the gas-phase dissociative ionization e⁻ + ZrCl3(O2CH) → ZrCl3 + O2CH⁺ (rearranged) + 2 e⁻ by r2SCAN-D4//ωB97X-D3(BJ) (remark: not checked against measurements) → minimum energy thermochemically required for the reaction at 0 K 12.80 eV
amorphous indium-gallium oxide (1:1 In:Ga), Ga atom (bonded to 4 O; 3.47 Å from the defect) at interstitial H (charge +1; as a hydroxyl; nearest metals In at 2.7 Å, In at 2.7 Å, In at 2.9 Å, Ga at 2.9 Å and In at 3.0 Å) by DFT (r2SCAN) (remark: not checked against measurements; a learned potential made the glass; without the cell's charged background, about 0.2 eV higher per unit of positive charge; with the core hole its sign may differ) → Ga 1s binding energy shift without final-state effects, relative to the Ga average in the defect-free film -0.01 eV, ΔEB(Ga 1s, initial state) with respect to the same site in the defect-free cell 0.00 eV
Nb (Im-3m), In on Nb's site at the coherent twin boundary on (112), after sliding sideways from the ideal structure by DFT (r2SCAN) (remark: not checked against measurements; the reference site may not be converged) → ΔE_seg (site adjacent to the fault plane, nearest position, negative = segregation favored) -0.029 eV
NH2 + O → NH + OH reaction with all species adsorbed on Al/Rh-terminated RhAl(110) by harmonic transition-state theory on r2SCAN+rVV10//rev-vdW-DF2 (remark: the same calculation in rev-vdW-DF2 missed its lab check on barriers) → base-10 logarithm of the per-site forward rate constant in s⁻¹ at 200 °C and unit coverages 1.9, base-10 logarithm of the per-site forward rate constant in s⁻¹ at 300 °C and unit coverages 3.8, base-10 logarithm of the per-site forward rate constant in s⁻¹ at 400 °C and unit coverages 5.2, log10(k_rev/s⁻¹) at 300 °C, per site at unit coverages 4.1
wurtzite-type ZnO containing Hf at 4.17% of cation sites and charge-balancing cation vacancies at 4.17% of cation sites, no applied stress, one SQS realization with cell contents Zn44Hf2O48, uniformly poled (one domain) by hybrid DFT (HSE06) (remark: not checked against measurements) → piezoelectric tensor component e33 0.72 C/m2, piezoelectric tensor component e31 -0.53 C/m2, piezoelectric tensor component e15 -0.40 C/m2, e31,f piezoelectric coefficient of a substrate-clamped film -0.97 C/m2
w-aluminium nitride, Pd_Al defect, zero charge, 3 unpaired e⁻, directional avg. by PBEsol (partly with r2SCAN force constants) + T-matrix and Boltzmann transport (remark: the same calculation in r2SCAN missed its lab check; leaves out scattering by the defect's spin or reorientation) → lattice thermal conductivity κL (300 K, 1e17 defects/cm³) 310 W/m-K, phonon heat conductivity for 1 × 10¹⁸ defects per cubic centimetre at room temperature 295 W/m-K, phonon contribution to the thermal conductivity at room temperature with 1 × 10¹⁹ defects per cm³ 241 W/m-K, κL at room temperature with 1 × 10²⁰ defects/cm³ 122 W/m-K, lattice thermal conductivity (LTC) with 1 × 10^21 defects/cm^3 at room temperature 34.7 W/m-K
YAu2Si2 (I4/mmm), r2SCAN structure by LAK → G/A (ballistic) across (001) 0.421 ×10¹⁵ S/m², G/A (ballistic) across (100) 0.415 ×10¹⁵ S/m², G/A (ballistic) across (110) 0.406 ×10¹⁵ S/m², G/A (ballistic) across (101) 0.425 ×10¹⁵ S/m², G/A (ballistic) across (111) 0.413 ×10¹⁵ S/m²
aqueous half-reaction [CrO3Cl2]²⁻ + H2O + 3 H⁺ + 3 e⁻ ⇌ [CrCl2(OH)3(H2O)]²⁻ by r2SCAN-D4/SMD//B3LYP-D4 with no outer waters (remark: the same calculation in ωB97M-V/SMD missed its lab check; the method's mean absolute error on like measurements is 0.26 V) → standard potential E° vs. SHE 0.71 V
amorphous Si3N4 surface with 4.3 NH2 nm⁻² and 4.3 NH nm⁻², reaction N-H* + MoO2Cl2 → N-MoO2Cl* + HCl at a full inhibitor layer of HCOOH (bound by HCOOH + NH2* → CHO2* + NH3; 4.3 per nm²), 1.16 nm² supercell, gas pressure 10 Pa by transition-state theory on r2SCAN+rVV10 (remark: not checked against measurements; an unconfirmed saddle; its edge-sharing tetrahedra may be unusually reactive; one patch of a glass that a learned potential made; the separated products may be too high; the slab has a lower form; with estimated vibrations) → log10 of the net turnover frequency in s⁻¹ at 250 °C, neglecting competing reactions -2.7, log10 of the net turnover frequency in s⁻¹ at 400 °C, neglecting competing reactions -2.1, log10 of the net turnover frequency in s⁻¹ at 550 °C, neglecting competing reactions -1.7
bare Ru(0001), reaction Ru(acac)2(CO)2 → Ru(acac)(CO)2* + acac* (Ru(acac)2(CO)2 = bis(acetylacetonato)dicarbonylruthenium) at a full inhibitor layer of (dimethylamino)trimethylsilane (bound by SiMe3(NMe2) → SiC5H14N* + ½ H2; 1.9 per nm²), 1.57 nm² cell, gas at 10 Pa by transition-state theory on rev-vdW-DF2//r2SCAN+rVV10 (remark: not checked against measurements; from a constrained structure, not a true saddle; the inhibitors move aside, over an unknown barrier; the product can fall back, so it assumes a further step that takes 1 s; with estimated vibrations) → log10 of the net turnover frequency in s⁻¹ at 150 °C, neglecting competing reactions -12.8, log10 of the net turnover frequency in s⁻¹ at 250 °C, neglecting competing reactions -13.3, log10 of the net turnover frequency in s⁻¹ at 350 °C, neglecting competing reactions -13.7
bare TiN(100), reaction Hf(MeCp)2Me(OMe) → Hf(MeCp)2(OMe)* + Me* (Hf(MeCp)2Me(OMe) = methoxo(methyl)bis(methylcyclopentadienyl)hafnium), 1.16 nm² cell by r2SCAN+rVV10 (remark: crowded by its periodic images) → Hf–C separation at the saddle point for the bond that breaks 3.99 angstrom, lower bound on the imaginary frequency along the reaction coordinate at the transition state 232 cm-1, ZPE contribution to the energy of the transition state measured from the separated reactants 0.01 eV
wurtzite-type Zn0.67Mg0.33O containing Ce at 4.17% of cation sites and charge-balancing cation vacancies at 4.17% of cation sites, zero stress, one Zn28Mg16Ce2O48 special quasirandom structure (SQS) by hybrid DFT (HSE06) (remark: not checked against measurements) → thickness coupling coefficient kt² 12.8 %
gaseous Si(SiH3)⁻, triplet, anion of: (silyl)silicon by B2GP-PLYP-D3(BJ)//ωB97X-D3(BJ) (remark: the singlet is spin-contaminated, so the true gap is probably about twice this) → E(singlet) − E(triplet) 0.23 eV
Si-substituted anatase TiO2 (2 Si on Ti sites per 8 formula units), single quasi-random supercell, zero stress by r2SCAN+rVV10 (remark: this method missed its lab check; these methods wrongly put other TiO2 phases below rutile) → total energy referenced to the rutile polymorph 20.4 meV per formula unit
4H-carborundum, Se_C defect, 4H phase, 1×10²⁰ cm⁻³ defects on C h sites, charge state +2, without free-carrier scattering by r2SCAN + T-matrix and Boltzmann transport (remark: this method missed its lab check on dopants that give free carriers; the defect's scattering is probably a little low) → mean defect-induced phonon scattering rate at 2 THz 0.57 ns⁻¹, mean defect-induced phonon scattering rate at 3 THz 4.2 ns⁻¹, mean defect-induced phonon scattering rate at 4 THz 29 ns⁻¹, mean defect-induced phonon scattering rate at 6 THz 300 ns⁻¹, mean defect-induced phonon scattering rate at 8 THz 96 ns⁻¹, mean defect-induced phonon scattering rate at 12 THz 100 ns⁻¹
gas-phase reaction Fe(triaz)3 → Fe(triaz)2 + triaz, triaz: 1,3-diisopropyltriazenido by PBE0-D3(BJ) (remark: not checked against measurements; the functionals disagree widely; a ground state's spin is unsure) → enthalpy of bond dissociation at 298 K 157.2 kJ/mol, ΔS of reaction at T = 298 K and p = 1 bar 309 J/(mol K)
H-terminated Ge(100)-(2×1) (one H per dimer atom) vs. a-SiO2 (4.1 OH/nm²), initial uptake of GeCl4 with no inhibitor, precursor supplied at 10 Pa by transition-state theory on HSE06-D3(BJ)//r2SCAN+rVV10 (no better than guessing on published processes) (remark: r2SCAN+rVV10 missed its lab check on sticking probabilities; first steps on ideal surfaces, not a film's selectivity; one patch of a glass that a learned potential made; the limits are for a further step that takes 1 s or no time; the reference surface relaxed to a lower form; the slab has a lower form; this approach missed its lab check on selectivity; uptake on H-terminated Ge is rough; uptake on SiO2 may be too high) → lower limit of log₁₀[r_uptake(H-terminated Ge)/r_uptake(SiO2)] at 400 °C -2.2, lower limit of log₁₀[r_uptake(H-terminated Ge)/r_uptake(SiO2)] at 500 °C -3.4, lower limit of log₁₀[r_uptake(H-terminated Ge)/r_uptake(SiO2)] at 600 °C -4.3, upper limit of log10 selectivity (ratio of uptake rates) for H-terminated Ge over SiO2 at 400 °C -0.9, upper limit of log10 selectivity (ratio of uptake rates) for H-terminated Ge over SiO2 at 500 °C -0.6, upper limit of log10 selectivity (ratio of uptake rates) for H-terminated Ge over SiO2 at 600 °C -0.4
Al(CH3CH(CH2)CH3)(N(CH3)2) adsorbed on Al-terminated Al3Ti(110) by rev-vdW-DF2 → nearest-neighbour Al_ads–Ti_surf distance 2.72 angstrom, nearest-neighbor distance from adsorbate Al to surface Al 2.82 angstrom, nearest-neighbour N_ads–Al_surf distance 2.01 angstrom, Al–C bond distance in the adsorbate 2.00 angstrom, longest intra-adsorbate C-C bond length 1.54 angstrom, Al–N bond distance in the adsorbate 2.00 angstrom
Mg-decorated Σ3 (111)[1-10] STGB of BCC Mo, solute in place of Mo, solute density per area 5.82 nm⁻² by r2SCAN + Landauer transport (remark: this method missed its lab check on pure metals' clean boundaries; may not be converged) → segregation-induced change in GB specific resistance 0.825 fΩ m², resistance-area product 1.61 fΩ m², average electron reflection coefficient 66.1 %, ballistic Landauer conductance per unit area 0.4105 ×10¹⁵ S/m²
2H-WSe2 (P63/mmc), Mn on W's site by r2SCAN+rVV10 with HSE06 band edges (remark: such peaks were too low in GaN; this method missed its lab check on levels) → photoluminescence peak energy for radiative recombination of a valence-band hole with the defect in charge state -1 0.87 eV
reaction NbCp(CO)4(g) + 4 SiH3Cl(g) → NbSi2(s) + 5/3 CH3CCH(g) + 2 SiCl2(g) + 4 CO(g) + 31/6 H2(g) by ωB97M(2) with measured sublimation enthalpies and rev-vdW-DF2's formation energy of the solid (remark: the same calculation in ωB97M-V missed its lab check) → enthalpy change of the reaction at 298 K 5.31 eV
monoclinic hafnium dioxide, C_O-C_O, charge -2, on the O site with 4 Hf at 2.14 to 2.25 Å and the O site with 3 Hf at 2.04 to 2.14 Å, atom: C with 1 C at 1.55 Å and 4 Hf at 2.10 to 2.72 Å, part of the defect by PBEsol ΔSCF on r2SCAN geometries (remark: such values missed their lab check) → C 1s binding energy minus that of interstitial carbon in charge state +4 -10.12 eV
dried amorphous SiO2 surface with strained, exposed Si and a free OH density of 1.4 nm⁻², C atom (in C6H18MoN3; bonded to 3 H and N; one of 6 alike) of reacted Mo(NMe2)4 (split into C6H18MoN3 (on O) and C2H6N (on Si)), surface concentration Γ = 0.69 nm⁻² by HSE06 ΔSCF on r2SCAN+rVV10 geometries (remark: not checked against measurements; one small patch, and a learned potential made the glass; the surface is metastable, as it has a lower form; other products may be lower) → core-level C 1s binding-energy shift (relative to C bonded to 3 H and N in gaseous Mo(NMe2)4) -0.09 eV
H2S/cubic TaN(100) adsorption system (bare surface, distorted), coverage 0.65 per nm², reacted: split into SH (on Ta) and H (on Ta), 1 S-H bond opened by rev-vdW-DF2 (remark: the same calculation in r2SCAN+rVV10 missed its lab check; the thin slab distorts; the surface is metastable, as it has a lower form; other products may be lower) → energy of reactive adsorption from the gas phase, negative for exothermic adsorption -2.34 eV
amorphous In-Ga-Zn oxide (In:Ga:Zn = 1:1:4), nearest metal to an H on metal at interstitial H (charge -1) by HSE06 on r2SCAN geometries (remark: such values missed their lab check; a learned potential made the glass; some sites include a lasting rearrangement of the glass; most sites probably have a lower form) → maximum absolute ⁷¹Ga quadrupolar coupling constant C_Q among 4 sites where that atom is Ga 29.6 MHz, std. dev. (1σ) of abs(C_Q) for ⁷¹Ga over 4 sites where the atom is Ga 3.8 MHz
O vacancy in the near-interface region of SiO2 on polar-face GaN, SiO2/GaN interface #1 (Ga-polar, (0001)), 0.7 Å on the amorphous SiO2 side, bonded to 2Ga+1Si by hybrid DFT (HSE06) (remark: one site in one model; a metastable level; this method missed its lab check) → energy of the +2/+1 transition level relative to the valence-band edge of GaN 2.02 eV, conduction band minimum of GaN minus the (+2/+1) charge transition level 1.19 eV, Fermi level above the amorphous SiO2 VBM at which charge states +2 and +1 have equal formation energy 3.06 eV, conduction band minimum of amorphous SiO2 minus the (+2/+1) charge transition level 4.41 eV, energy of the +1/0 transition level relative to the valence-band edge of GaN 1.50 eV, conduction band minimum of GaN minus the (+1/0) charge transition level 1.71 eV
the gas-phase silylation Ir(EtCp)(chd) + SiH4 → Ir(SiH3)(chd) + EtCpH, EtCpH: 1-ethylcyclopentadiene, chd: 1,3-cyclohexadiene by ωB97X-D3(BJ) → molar reaction entropy ΔrS at T = 298 K and p = 1 bar 61.0 J/(mol K), vibrational zero-point term in ΔrH 3.2 kJ/mol
reduced-density amorphous InGaZnO4 (ρ = 4.75 g cm⁻³), O atom (bonded to 2 In and 1 Zn; to 2 In, 1 Ga and 1 Zn without the defect; 2.94 Å from the defect) at an O vacancy (charge 0; the missing O was bonded to 1 In and 1 Ga; nearest metals In at 1.6 Å, Ga at 1.6 Å, In at 3.2 Å, Zn at 3.6 Å and Ga at 3.8 Å) by HSE06 on r2SCAN geometries (remark: such values missed their lab check; a learned potential made the glass) → ¹⁷O quadrupolar coupling constant C_Q 4.22 MHz
amorphous gallium-zinc oxide (2:1 Ga:Zn), Ga atom (neighbours O at 1.84, 1.87 and 1.88 Å; nearest metal Zn at 2.80 Å; 2.07 Å from the defect) with the most spin in its sphere at an O vacancy (charge +1; the missing O was bonded to 2 Ga and 1 Zn; nearest metals Zn at 1.9 Å, Ga at 2.1 Å, Ga at 2.3 Å, Ga at 3.5 Å and Zn at 3.8 Å) by HSE06 on r2SCAN geometries (remark: not checked against measurements; a learned potential made the glass; this method's Ga and In couplings were 30 to 70% too small in two measured radicals; the isotropic part lacks core polarization; this form is never the stable one in HSE06) → ⁶⁹Ga Fermi-contact hyperfine constant 1554 MHz, ⁶⁹Ga principal HFCC (smallest in magnitude) 1483 MHz, ⁶⁹Ga HFC tensor principal value of intermediate magnitude 1484 MHz, largest-magnitude principal component of the gallium-69 hyperfine interaction 1697 MHz
a free-standing (111) film of 4 cation layers cut from polar orthorhombic (Pca21) Hf0.5Zr0.5O2, polar axis c, Hf and Zr in alternate planes, bare by r2SCAN+rVV10 (remark: not checked against measurements; the k-mesh can miss a band edge) → ionization potential of the positively poled surface 5.72 eV, ionization energy of the negative polar surface 7.22 eV, Eea (positively polarised face) 2.50 eV, χ (P⁻ surface) 4.01 eV, calculated band gap (counting any surface states) 3.21 eV
B1 magnesia, B_Mg-B_Mg, charge-state-specific ground-state geometry by DD-r2SCAN (remark: the supercell may bias an open shell's anisotropy; not checked against measurements) → lowest principal elastic dipole moment at charge -1 and EF = Ev (positive sign: defect expands the lattice) -4.0 eV, middle of the three eigenvalues of the elastic dipole P, charge state q = -1, Fermi level pinned at the VBM, P > 0 for expansion 14.2 eV, largest elastic dipole eigenvalue at charge -1, Fermi energy at the valence-band maximum (positive if the lattice expands) 25.8 eV
tetragonal (P4mm) KNbO3(001) sandwiched between RuO2-terminated SrRuO3(001) electrodes under short-circuit conditions, 17 cation planes thick, ending in KO, cubic perovskite SrRuO3 strained to fit the film, abrupt single-domain model, at the interface that the polarization points toward by r2SCAN+rVV10 (remark: not checked against measurements) → interfacial K–Ru contact density (K in the film, Ru in the electrode) 25.4 per nm², minimum K(film)–Ru(electrode) interatomic distance d_min 3.38 angstrom, average contact length d_avg from potassium in the film to ruthenium in the electrode 3.38 angstrom, interfacial K–Sr contact density (K in the film, Sr in the electrode) 6.3 per nm², minimum K(film)–Sr(electrode) interatomic distance d_min 3.80 angstrom, average contact length d_avg from potassium in the film to strontium in the electrode 3.80 angstrom